Formula & Space group & System & Method & Calculated band gap E$_{g}$ [eV] & lab value \\
\hline
CdCN2 & C2/m & - & rev-vdW-DF2 & 2.25 & - \\
dimanganese arsenide & #129 & - & WC & 0.00 & - \\
MnFe3 & P4/mmm & - & PBEsol & 0.00 & - \\
InBAs2 & R3m & (11-20) surface, 5.7 Å film & PBEsol & 0.42 & - \\
InBP$_{2}$ (11-20) surface & #156 & slab thickness = 3.6 Å & PBEsol & 0.83 & - \\
ordered Ge$_{0.75}$Si$_{0.25}$ (100) surface & #12 & 19.5 Å slab, dangling bonds saturated with H & LDA & 0.53 & - \\
indium antimonide-I (110) surface & - & slab thickness = 9.4 Å & PBE & 0.70 & bulk InSb (sphalerite, F-43m): band gap = 0.18 eV (at Γ) \\
ordered In$_{0.5}$Ga$_{0.5}$Sb (11-20) surface & #156 & slab thickness = 6.8 Å & PBEsol & 0.55 & bulk In0.5Ga0.5Sb (alloy, F-43m): band gap = 0.34 eV \\